{"compound": "CdPb4S3Se2", "space_group": "I4mm", "method": "vdW-DF3-opt1", "cell volume per atom [Å^3/atom]": 26.0}
{"compound": "AlZn3", "space_group": "R-3m", "system": "+3% biaxial strain in (0001), no Poisson relaxation", "method": "r2SCAN-L", "computed energy band gap [eV]": 0.00}
{"compound": "Cl6Hg2Mg", "space_group": "C2/m", "method": "rVV10", "electron effective mass m* [m₀]": 0.38}
{"compound": "Co2W", "space_group": "Fd-3m", "system": "with the lattice vectors of TaCo2", "method": "r2SCAN", "computed energy band gap [eV]": 0.00}
{"compound": "ω-Ti", "system": "[1-100] axis strained uniaxially by -1.2%", "method": "GFN1-xTB (tight binding)", "remark": "without LO-TO splitting", "ω_max(Γ) [1/cm]": 289}
{"compound": "Cr3Si-type Mo3Sn", "system": "-1% (001) biaxial strain", "method": "TM", "cell volume per atom [Å^3/atom]": 16.2}
{"compound": "FeRe2Sn3", "space_group": "Cmmm", "method": "PBEsol", "ΔHf [eV per atom]": 0.24}
{"compound": "AlCa2F8", "space_group": "C2/m", "system": "[100]–[010] shear strain: +3%", "method": "SevenNet-0 (machine-learned potential)", "remark": "without LO-TO splitting", "ω_max(Γ) [1/cm]": 544}